dissociation of adsorbed (CH$_3$)$_3$CNH$_2$ into adsorbed CH$_3$C(CH$_2$)(CH$_3$)NH$_2$ and H on F-precovered Mo(110) (10.7 F atoms per nm²), 1.12 nm² cell by rev-vdW-DF2 (remark: the layer has a lower arrangement that the search missed; the layer rearranges into a higher form than its reference, and a lower one may exist) => C–H distance in the transition state, breaking bond 1.54 Å, magnitude of the imaginary vibrational wavenumber at the saddle point, slab kept rigid 1039 cm^-1, net QTAIM charge on the adsorbate in the transition state -0.14 e, ΔE$_{ZPE}$‡ for the forward reaction -0.18 eV
cyclo[CH$_2$CH$_2$CHCHCH$_2$CHCHCH]* + O* → cyclo[CCH$_2$CH$_2$CHCHCHCH$_2$CH]* + OH* on Ir(100) by rev-vdW-DF2 => C–H distance in the transition state, breaking bond 1.35 Å, H-O bond length in the transition state (forming bond) 1.24 Å, magnitude of the imaginary vibrational wavenumber at the saddle point, slab kept rigid 1437 cm^-1, net QTAIM charge on the adsorbate in the transition state -0.72 e, ΔE$_{ZPE}$‡ for the forward reaction -0.15 eV
reaction Ru(cymene)(tmm)* → Ru(CH2C(CH)CH2)(cymene)* + H* on Ru(0001) precovered with 1.9 tmm per nm², 1.59 nm² cell, cymene: p-cymene, tmm: trimethylenemethane by rev-vdW-DF2 (remark: the barrier may be too low, as DFT didn't follow the whole path) => C–H distance in the transition state, breaking bond 1.49 Å, magnitude of the imaginary vibrational wavenumber at the saddle point, slab kept rigid 959 cm^-1, net QTAIM charge on the adsorbate in the transition state -0.27 e, ΔE$_{ZPE}$‡ for the forward reaction -0.25 eV
bond scission of adsorbed CHCHCHCHCC that gives CCHCHCHCC* and H* on rhodium (100) by rev-vdW-DF2 => C–H distance in the transition state, breaking bond 1.54 Å, magnitude of the imaginary vibrational wavenumber at the saddle point, slab kept rigid 745 cm^-1, net QTAIM charge on the adsorbate in the transition state -0.88 e, ΔE$_{ZPE}$‡ for the forward reaction -0.19 eV